DFT results

[r2SCAN+rVV10] amorphous Ge–Sb–Se (10 at.% Ge, 46 at.% Sb and 44 at.% Se) (remark: a learned potential made the glass): density (d) = 5.351 g/cm3, Young's modulus E = 23.9 GPa, average atomic coordination = 2.75, mean bond length ⟨d⟩ = 2.668 Å, formation energy E_f = -0.0888 eV per atom
[r2SCAN+rVV10] amorphous Si0.5B0.4Al0.1Ox (remark: a learned potential made the glass): density (d) = 2.120 g/cm3, Young's modulus E = 48.1 GPa, average cation coordination number = 3.60, mean bond length ⟨d⟩ = 1.547 Å, formation energy E_f = -2.81 eV per atom
[r2SCAN+rVV10] amorphous Si50La39P11 oxide (remark: a learned potential made the glass): density (d) = 4.171 g/cm3, Young's modulus E = 72.8 GPa, average cation coordination number = 5.34, mean bond length ⟨d⟩ = 2.107 Å, formation energy E_f = -3.27 eV per atom
[r2SCAN+rVV10] amorphous silicon oxynitride (SiO1.063N0.624) (remark: a learned potential made the glass): density (d) = 2.624 g/cm3, Young's modulus E = 131 GPa, average cation coordination number = 3.99, mean bond length ⟨d⟩ = 1.677 Å, formation energy E_f = -2.12 eV per atom
[r2SCAN+rVV10] amorphous Ta0.5Ti0.32Bi0.18Ox (remark: a learned potential made the glass): density (d) = 7.009 g/cm3, Young's modulus E = 91.7 GPa, average cation coordination number = 5.77, mean bond length ⟨d⟩ = 2.034 Å, formation energy E_f = -2.88 eV per atom
[r2SCAN+rVV10] amorphous Bi50Pb50 oxide (remark: a learned potential made the glass): density (d) = 8.194 g/cm3, Young's modulus E = 29.0 GPa, average cation coordination number = 4.31, mean bond length ⟨d⟩ = 2.275 Å, formation energy E_f = -1.22 eV per atom
[r2SCAN+rVV10] amorphous Si–Sb–Te–S (7 at.% Si, 60 at.% Sb, 17 at.% Te and 16 at.% S) (remark: a learned potential made the glass): density (d) = 5.304 g/cm3, Young's modulus E = 25.6 GPa, average atomic coordination = 2.83, mean bond length ⟨d⟩ = 2.744 Å, formation energy E_f = -0.0494 eV per atom
[r2SCAN+rVV10] amorphous silicon yttrium aluminum oxynitride (Si0.89Y0.06Al0.05O0.293N1.101) (remark: a learned potential made the glass): density (d) = 3.134 g/cm3, Young's modulus E = 209 GPa, average cation coordination number = 4.19, mean bond length ⟨d⟩ = 1.796 Å, formation energy E_f = -1.48 eV per atom
[r2SCAN+rVV10] amorphous germanium-tellurium-selenium (10 at.% Ge, 40 at.% Te and 50 at.% Se) (remark: a learned potential made the glass): density (d) = 4.948 g/cm3, Young's modulus E = 17.4 GPa, average atomic coordination = 2.30, mean bond length ⟨d⟩ = 2.546 Å, formation energy E_f = 0.0160 eV per atom
[a learned potential] amorphous Al0.47Si0.35Sc0.18Ox: mass per unit volume = 2.784 g/cm3, number density of atoms = 78.14 atoms/nm³, average cation coordination number = 4.475
[r2SCAN+rVV10] amorphous Zn0.5Ge0.24W0.2In0.06Ox (remark: a learned potential made the glass): density (d) = 5.647 g/cm3, Young's modulus E = 62.4 GPa, average cation coordination number = 4.53, mean bond length ⟨d⟩ = 1.918 Å, formation energy E_f = -1.84 eV per atom
[r2SCAN+rVV10] amorphous Si5Se63Te32 (remark: a learned potential made the glass): density (d) = 4.745 g/cm3, Young's modulus E = 16.3 GPa, average atomic coordination = 2.19, mean bond length ⟨d⟩ = 2.505 Å, formation energy E_f = 0.0305 eV per atom
[r2SCAN+rVV10] amorphous As–Sb–Se (11 at.% As, 50 at.% Sb and 39 at.% Se) (remark: a learned potential made the glass): density (d) = 5.521 g/cm3, Young's modulus E = 25.4 GPa, average atomic coordination = 2.75, mean bond length ⟨d⟩ = 2.705 Å, formation energy E_f = -0.0689 eV per atom
[r2SCAN+rVV10] amorphous ZrTiOx (Zr:Ti = 58:42) (remark: a learned potential made the glass): density (d) = 4.945 g/cm3, Young's modulus E = 130 GPa, average cation coordination number = 6.24, mean bond length ⟨d⟩ = 2.063 Å, formation energy E_f = -3.51 eV per atom
[a learned potential] amorphous Ge–As–S (25 at.% Ge, 10 at.% As and 65 at.% S): mass per unit volume = 2.569 g/cm3, number density of atoms = 33.28 atoms/nm³, average coordination number Z = 2.611
[r2SCAN+rVV10] amorphous Ge–Sb–Te–S (14 at.% Ge, 19 at.% Sb, 20 at.% Te and 47 at.% S) (remark: a learned potential made the glass): density (d) = 4.132 g/cm3, Young's modulus E = 19.5 GPa, average atomic coordination = 2.50, mean bond length ⟨d⟩ = 2.461 Å, formation energy E_f = -0.177 eV per atom
[r2SCAN+rVV10] amorphous Si0.5Bi0.39Hf0.11Ox (remark: a learned potential made the glass): density (d) = 5.848 g/cm3, Young's modulus E = 66.9 GPa, average cation coordination number = 4.69, mean bond length ⟨d⟩ = 1.984 Å, formation energy E_f = -2.50 eV per atom
[r2SCAN meta-GGA] Co–Zr–Fe glass (68 at.% Co, 17 at.% Zr and 15 at.% Fe) (remark: a learned potential made the glass): density (d) = 8.212 g/cm3, average atomic coordination = 12.5, mean bond length ⟨d⟩ = 2.637 Å, formation energy E_f = -0.0255 eV per atom
[a learned potential] amorphous Ge–As–Te–S (18 at.% Ge, 27 at.% As, 45.6 at.% Te and 9.3 at.% S): mass per unit volume = 4.898 g/cm3, number density of atoms = 31.20 atoms/nm³, average coordination number Z = 2.713
[r2SCAN+rVV10] amorphous silicon zirconium oxynitride (Si0.95Zr0.05ON0.667) (remark: a learned potential made the glass): density (d) = 2.609 g/cm3, Young's modulus E = 116 GPa, average cation coordination number = 4.03, mean bond length ⟨d⟩ = 1.707 Å, formation energy E_f = -2.10 eV per atom
[r2SCAN+rVV10] amorphous La59Ti41 oxide (remark: a learned potential made the glass): density (d) = 5.521 g/cm3, Young's modulus E = 90.2 GPa, average cation coordination number = 6.52, mean bond length ⟨d⟩ = 2.310 Å, formation energy E_f = -3.63 eV per atom
[r2SCAN+rVV10] amorphous aluminum silicon yttrium oxynitride (Al0.61Si0.22Y0.17O0.644N0.644) (remark: a learned potential made the glass): density (d) = 3.461 g/cm3, Young's modulus E = 166 GPa, average cation coordination number = 4.50, mean bond length ⟨d⟩ = 1.946 Å, formation energy E_f = -2.28 eV per atom
[r2SCAN+rVV10] amorphous silicon aluminum oxynitride (Si0.71Al0.29O0.928N0.618) (remark: a learned potential made the glass): density (d) = 2.803 g/cm3, Young's modulus E = 154 GPa, average cation coordination number = 4.07, mean bond length ⟨d⟩ = 1.729 Å, formation energy E_f = -2.17 eV per atom
[a learned potential] amorphous tantalum silicon lanthanum oxynitride (Ta0.45Si0.35La0.2O1.199N0.618): mass per unit volume = 6.123 g/cm3, number density of atoms = 70.70 atoms/nm³, average cation coordination number = 5.335
[r2SCAN+rVV10] amorphous La0.64Hf0.36Ox (remark: a learned potential made the glass): density (d) = 7.231 g/cm3, Young's modulus E = 94.3 GPa, average cation coordination number = 6.45, mean bond length ⟨d⟩ = 2.341 Å, formation energy E_f = -3.74 eV per atom
[r2SCAN+rVV10] amorphous B0.68Y0.17Si0.15Ox (remark: a learned potential made the glass): density (d) = 2.802 g/cm3, Young's modulus E = 58.7 GPa, average cation coordination number = 3.89, mean bond length ⟨d⟩ = 1.708 Å, formation energy E_f = -2.84 eV per atom
[r2SCAN+rVV10] amorphous Pb0.5Ta0.5Ox (remark: a learned potential made the glass): density (d) = 7.982 g/cm3, Young's modulus E = 43.9 GPa, average cation coordination number = 5.49, mean bond length ⟨d⟩ = 2.223 Å, formation energy E_f = -2.42 eV per atom
[r2SCAN+rVV10] amorphous Ti0.74Nb0.2Ta0.06Ox (remark: a learned potential made the glass): density (d) = 4.428 g/cm3, Young's modulus E = 118 GPa, average cation coordination number = 5.67, mean bond length ⟨d⟩ = 1.955 Å, formation energy E_f = -3.18 eV per atom
[r2SCAN meta-GGA] W–Ta–B glass (50 at.% W, 15 at.% Ta and 35 at.% B) (remark: a learned potential made the glass): density (d) = 15.71 g/cm3, average atomic coordination = 11.5, mean bond length ⟨d⟩ = 2.639 Å, formation energy E_f = -0.0371 eV per atom
[r2SCAN+rVV10] amorphous Ge46Si15Se34Te5 (remark: a learned potential made the glass): density (d) = 4.477 g/cm3, Young's modulus E = 40.2 GPa, average atomic coordination = 3.22, mean bond length ⟨d⟩ = 2.444 Å, formation energy E_f = -0.0576 eV per atom
[r2SCAN+rVV10] amorphous Si0.53B0.19Na0.18Zr0.1Ox (remark: a learned potential made the glass): density (d) = 2.535 g/cm3, Young's modulus E = 54.5 GPa, average cation coordination number = 4.22, mean bond length ⟨d⟩ = 1.833 Å, formation energy E_f = -2.88 eV per atom
[r2SCAN+rVV10] amorphous Zr0.62Ta0.38Ox (remark: a learned potential made the glass): density (d) = 6.576 g/cm3, Young's modulus E = 120 GPa, average cation coordination number = 6.34, mean bond length ⟨d⟩ = 2.080 Å, formation energy E_f = -3.39 eV per atom